DFT results

barium lead iodide (BaPbI) (R-3m), +3% axial strain in the [11-20] direction | MACE-MPA-0+D3(BJ) (machine-learned potential) | ΔE vs. the undeformed cell 2.238 meV per atom | tension-positive uniaxial stress 0.561 GPa
intermetallic MgTiZn (P4/nmm) | PBEsol+DMFT | long-time d-shell moment in the paramagnet (maximum over sites) 0.235 μB | maximum equal-time d-shell moment 1.723 μB | mass enhancement factor 1.192
Mo2SSeTe2 (R3m), +2.4% equibiaxial strain in (0001), other strain components zero | rVV10 (remark: without LO-TO splitting) | highest optical phonon frequency at Γ 370 cm-1
Mg4Si3GeN8 (P1) | PET-MAD-S 1.6 (machine-learned potential) | mixing enthalpy with respect to Pna21 MgSiN2 and Pna21 MgGeN2 2.386 meV per atom
strontium aluminate (Pnma), under an applied pressure of 10 GPa | r2SCAN meta-GGA | frequency of the lowest Γ-point optical mode (negative values denote imaginary frequencies) 114.5 cm-1 | ⟨ε_∞⟩ 3.396 | directionally averaged long-wavelength refractive index 1.843; vs measured: SrAl2O4 (P21) at ambient pressure: refractive index 1.663 (at 589 nm, greatest principal value)
Zn5S3Te2 (Imm2) | BEEF-vdW | direction-averaged hole mass m_h (harmonic mean) 0.407 m0
Mg2NBr (R3m) | GW (G0W0@r²SCAN) | calculated band gap 3.4 eV
SrAu2AgZn2 (P-3m1) | DFT (PBEsol) | C33 75.07 GPa | C44 26.75 GPa | directionally averaged bare plasma frequency 5.701 eV | in-plane Drude plasma frequency 6.348 eV | ω_p ∥ c 4.113 eV | ρ × λ (directional average) 13.48 10⁻¹⁶ Ω m²
intermetallic LaYRhNi (Amm2) | PET-OMat-S (machine-learned potential) | bulk modulus B_0 74 GPa
CsZnInBr5Cl (P1) | HSE06 hybrid DFT | calculated band gap 4.0 eV
rubidium cesium indium selenide (RbCsIn2Se4) (P-6m2) | TM | ΔE_f -0.9 eV/atom
Nb4AuSiC2 (P-6m2) | PET-MAD-S 1.6 (machine-learned potential) | G_VRH 73.70 GPa | E_VRH 196.2 GPa | C11 270.7 GPa | C12 111.1 GPa | C13 180.1 GPa | C33 286.9 GPa
scandium titanium carbide (Sc2Ti4C3) (C2/m) | PET-MAD-S 1.6 (machine-learned potential) | frequency of the lowest Γ-point optical mode (negative values denote imaginary frequencies) 169.0 cm-1
Cu2CdGeS2Te2 (C2) | r2SCAN meta-GGA | mean atomic volume 24 Å3/atom
In4PAs2Sb (P-4m2) | r2SCAN meta-GGA | D_calc 5.389 g cm⁻³ | ⟨d_NN⟩ 2.649 Å | length of lattice vector a 4.368 Å | lattice parameter c 12.31 Å | mean distance between the indium site and the 4 closest atoms 2.673 Å
TaPd2Ni (P4/mmm) | PET-OMat-S (machine-learned potential) | ΔE_f -0.3 eV/atom